Simulation summary

Q: What does PET-OMat-S (machine-learned potential) give for BaTi2Sb2S [P4/mmm]?
A: The elastic tensor component C44 is 20.89 GPa.

Q: What does PET-MAD-S 1.6 (machine-learned potential) give for Nb4CN3 [P3m1]?
A: The elastic tensor component C44 is 39.04 GPa and the ν_H is 0.451.

Task: estimate the PET-OMAD-S (machine-learned potential) result for In2TeS [R-3m].
Answer: elastic tensor component C44 20.86 GPa, ν_H 0.350, polycrystalline longitudinal elastic wave velocity v_l 3.446 km/s, polycrystalline shear wave velocity 1.657 km/s and Debye temperature from elastic wave velocities 188.7 K

Q: What does DFT (PBEsol) give for ZrN (zirconium(III) nitride) [Fm3̄m] (in the TiN lattice)?
A: The elastic tensor component C44 is 126.6 GPa, the ν_H is 0.330, the polycrystalline longitudinal elastic wave velocity v_l is 10.41 km/s, the polycrystalline shear wave velocity is 5.243 km/s and the Debye temperature from elastic wave velocities is 832.3 K.
Measurements on unstrained ZrN (B1, Fm-3m) find a Debye temperature of 515 K (calorimetric, computed per mole of metal atoms, not per mole of all atoms, low-temperature specific heat).